Simulation summary

formula; symmetry; system; method; remark; calculated largest Eg near the Fermi energy [eV]
SrMnF5; C2/c; Co substituting for Mn, 1 in 4; CAM-B3LYP; "not the ground state; doubtful"; 6.029